| Formula | Space group | experiment | Theory | Computed smallest valence-to-conduction band separation at the same k-point [eV] |
|---|---|---|---|---|
| TeSe₂ | C2, monoclinic | - | HSE06 hybrid DFT | 1.25 |
| B₃NO₆ | C2, monoclinic | - | HSE06 hybrid DFT | 2.97 |
| titanium(IV) oxide (TiO₂) | P3̄1m, trigonal | TiO2 (anatase, I41/amd): smallest direct gap 3.5 eV | r2SCAN+U+rVV10 | 2.55 |
| C₁₄H₆N₆Se | P1, triclinic | - | HSE06 hybrid DFT | 1.32 |